{"formula": "a free-standing (111) film of 8 cation layers cut from polar orthorhombic (Pca21) ZrO2", "case": "polar axis c, bare", "xc": "r2SCAN+rVV10", "remark": "not checked against measurements; includes the effect of the field from its faces' net charge", "excess stress per face along the cell's 7.17 Å edge (positive if tensile) [N/m]": 2.09, "excess stress per face perpendicular to the cell's 7.17 Å edge (positive if tensile) [N/m]": 2.37, "magnitude of the shear excess stress per face along the cell's 7.17 Å edge [N/m]": 0.49}